DFT results

Q: What does HSE06-D3//r2SCAN+rVV10 give for MeOH adsorbed on bare α-Al2O3(0001) (coverage 0.73 per nm², intact)?
A: The electronic adsorption energy ΔE$_{ads}$, exothermic negative is -1.60 eV.

Q: What does r2SCAN molecular dynamics give for one impact of a neutral 4 eV Xe atom on bare Pt(111) (incident at 45° from the normal, on a line that passes 0.70 Å from Pt at the top and 1.57 Å from Pt at the top, slab at 0 K, at the moment of the greatest force on the projectile) (remark: one trajectory, not a mean)?
A: The instantaneous force on the projectile is 5.9 eV/Å, the distance between the projectile and the nearest Pt atom is 2.34 Å, the signed depth of the projectile from the uppermost host atom (positive downward) is -1.94 Å and the E$_k$(projectile) is 1.60 eV.